First-principles data

1T-platinum diselenide, -3% uniaxial strain along [1-100] by LDA (VWN) → density of states within about 0.2 eV of the Fermi level 0.255 states/eV per atom
HfVSSe3 (Pm, #6) by PBE+D3(BJ) → density of states within about 0.2 eV of the Fermi level 0.450 states/eV per atom, spin polarisation near the Fermi level 72.29 %, largest spin moment on one atom 1.153 μB